Calculated properties

compound, symmetry, case, functional, remark, energy of substitution [eV]
Sn₃Ti₅, P6₃/mcm, "Bi_Sn, site fraction 1/12", GAM, doubtful: it includes the strain energy of another functional's geometry, 1.1
Ga4As3Sb, Pmm2, "Ge substituting for As (site 1 of 2), 1 in 12", SCAN+rVV10, doubtful: it includes the strain energy of another functional's geometry, 0.9
Mg₆SiO₈, Fm3̄m, "Al_Mg, site fraction 1/12", HSE, -, 3.6
Zr₄ScN₄, I4/m, "In_Sc, site fraction 1/4", SevenNet-0 (machine-learned potential), -, 3.1
Ca₂CuO₃ (dicalcium cuprate), Immm, "Li_Cu, site fraction 1/5", r²SCAN, -, -1.6
SbAsTe3, C2/m, "S substituting for Sb, 1 in 6", LDA, doubtful: it includes the strain energy of another functional's geometry, 1.2
SnAlZn₂Ba, I4mm, "Ga_Al, site fraction 1/5", GGA-PBEsol, -, -0.3
pilsenite (Bi₄Te₃), R3̄m, "Lu_Bi (3-fold site), site fraction 1/16", r²SCAN+SOC, doubtful: it includes the strain energy of another functional's geometry, -1.1
FeIr3, P4/mmm, "Y substituting for Ir (site 2 of 2), 1 in 24", GGA-PBEsol, -, 0.4
Ti4GaN2, Cmcm, "Ge substituting for Ga, 1 in 6", HSE, -, -0.4
PbK₂SeTe, P1̄, "Ge_Pb, site fraction 1/6", MACE-MPA-0 (machine-learned potential), -, 0.4
Co₉V₂Ti, P4/mmm, "Nb_V, site fraction 1/8", mBEEF, doubtful: it includes the strain energy of another functional's geometry, 0.2
Ba3V2O8, R-3m, "Rb substituting for Ba (6-fold site), 1 in 6", r²SCAN, -, 5.6
AlCu₃Pt₄, C2/m, "Au_Pt, site fraction 1/16", MACE-MPA-0 (machine-learned potential), -, 0.5
AlAg, Fmm2, "Pb_Ag (site 2 of 4), site fraction 1/12", GGA-PBEsol, doubtful: it relaxed to a cell whose proportions differ from the given one's by over 8%, 1.3
tetragonal AlPt₃, P4/mbm, "Sn_Al, site fraction 1/8", BLYP, doubtful: it includes the strain energy of another functional's geometry, 2.2
InAl4PAs4, Cm, "Si substituting for P, 1 in 5", r²SCAN, -, 2.5
AlIn₅As₄Sb₂, P3m1, "Zn_In (site 2 of 5), site fraction 1/15", r²SCAN, -, 0.5
InMg₅, C2/m, "Al_Mg (site 3 of 3), site fraction 1/45", r²SCAN+D3(BJ)-ATM, -, 0.2
InPd₄Sr, F4̄3m, "Co_Pd, site fraction 1/16", r²SCAN, -, 0.9
Mo₃B₂, P4/mbm, "Nb_Mo (12-fold site), site fraction 1/18", r²SCAN, -, -0.3
PtFe₄Mo, F4̄3m, "Pb_Mo, site fraction 1/4", r²SCAN+rVV10, doubtful, 1.2
Al₅NiIrRu₃, P4mm, "Pt_Ni, site fraction 1/4", r²SCAN+rVV10, -, -0.9
Mg6CuGa, Amm2, "Mn substituting for Mg (site 2 of 4), 1 in 24", GGA-PBEsol, -, 0.7
Ga₃In₄Sb₇, R3, "Se_Sb (site 2 of 3), site fraction 1/14", PET-MAD-S 1.6 (machine-learned potential), -, -0.3
IrLa₆P₂Se₃, P1̄, "Cl_Se (site 2 of 2), site fraction 1/9", r²SCAN+SOC, doubtful: it includes the strain energy of another functional's geometry, 0.4
Ti4Co7Ge6, Im-3m, "Ga substituting for Ti, 1 in 8", PET-OMat-S (machine-learned potential), -, 1.7
hP12-tungsten diboride, P6₃/mmc, "Ge_W, site fraction 1/16", r²SCAN+SOC, -, 4.5
In₂CuPd₅, Pbam, "Ag_Cu, site fraction 1/4", LDA, doubtful: it includes the strain energy of another functional's geometry, 0.0
RhNb, P4/mmm, "Na_Nb, site fraction 1/16", GGA-PBEsol, doubtful, 2.5
Ga₃Ca₅, Fmmm, "Ba_Ca (4-fold site), site fraction 1/20", r²SCAN+SOC, doubtful: it includes the strain energy of another functional's geometry, 0.4
phenacite-type zinc germanate, -, "Sb_Ge, site fraction 1/6", HSE, doubtful: it includes the strain energy of another functional's geometry, 3.3